Q: What does r²SCAN+rVV10 give for NbTa2Te6 in #12?
A: The mean interband ε2 from 800 to 2500 nm is 14.

Task: estimate the r2SCAN result for GaSiY2 in #11 (remark: metallic, and in good metals electrons carry most of the heat).
Answer: bulk over shear modulus 1.33, longitudinal sound speed 5.73 km/s, transverse sound speed 3.51 km/s, mean sound speed 3.88 km/s, Debye temperature 407 K and minimum lattice thermal conductivity 0.88 W/(m K)

Q: What does HSE06 give for CaGeSe2 in #123?
A: The calculated least direct gap is 0.79 eV and the calculated band gap with spin-orbit coupling is 0.74 eV.

Task: estimate the r2SCAN result for Al4Au4Ca3 in #71.
Answer: bulk modulus 82 GPa

Q: What does r2SCAN give for CrO6Rh2 in #136?
A: The colour CIELAB (L*) is 57, the colour CIELAB (a*) is -1, the colour CIELAB (b*) is -11 and the colour CIELAB (C*) is 11.

Q: What does r2SCAN give for As3Ca2Ni4Sb in #115?
A: The field gradient Vzz (Ca) is 0.74 ×10²¹ V/m², the field gradient's asymmetry (Ca) is 0.38, the quadrupole coupling size (Ca) is 0.725 MHz, the highest NQR line (Ca) is 0.153 MHz, the field gradient Vzz (Sb) is -21.6 ×10²¹ V/m² and the field gradient's asymmetry (Sb) is 0.00.

Task: estimate the r2SCAN result for AgBiCs2F6 in #225.
Answer: calculated band gap 3.19 eV

Task: estimate the r²SCAN with spin–orbit coupling result for BaCaGa4O8 in #44.
Answer: valence spin splitting 2 meV and conduction spin splitting 0.00 meV

Q: What does HSE06 give for CrCu2S8Ti3 in #166?
A: The calculated band gap is 0.00 eV.

Q: What does r2SCAN give for AgCaF5 in #2?
A: The volume is 14.2 Å³ per atom.

Q: What does r2SCAN give for LaNbMnGe2 in I-4m2?
A: The mean Bader charge (La) is 1.50 e, the mean Bader charge (Nb) is 0.72 e, the mean Bader charge (Mn) is 0.29 e and the mean Bader charge (Ge) is -1.25 e.

Q: What does r2SCAN give for AgBiGa4 in #12?
A: The nearest neighbours (Ga–Ga) is 2.55 Å, the nearest neighbours (Ag–Ga) is 2.62 Å and the nearest neighbours (Ga–Bi) is 2.83 Å.

Task: estimate the r2SCAN result for CuMgNiZr in #216.
Answer: mean Bader basin volume (Mg) 5.5 Å³, mean Bader basin volume (Zr) 14.9 Å³, mean Bader basin volume (Ni) 21.3 Å³ and mean Bader basin volume (Cu) 20.2 Å³

Q: What does r2SCAN give for Ag2Cu in #139?
A: The interband ε2 (0.5 eV) is 8.7, the interband ε2 (0.75 eV) is 2.7, the interband ε2 (1 eV) is 5.4, the interband ε2 (1.25 eV) is 3.8, the interband ε2 (1.5 eV) is 1.7 and the interband ε2 (2 eV) is 2.3.

Q: What does r²SCAN+U give for β-BaO14P4V2?
A: The field gradient Vzz (Ba) is 14.1 ×10²¹ V/m², the field gradient's asymmetry (Ba) is 0.67, the quadrupole coupling size (Ba) is 80.6 MHz, the highest NQR line (Ba) is 43.2 MHz, the field gradient Vzz (V) is -8.38 ×10²¹ V/m² and the field gradient's asymmetry (V) is 0.24.

Q: What does r2SCAN give for Ag9Al2Sn in P4/mmm?
A: The reflectance (450 nm) is 60 %, the reflectance (550 nm) is 79 %, the reflectance (633 nm) is 85 % and the reflectance (650 nm) is 85 %.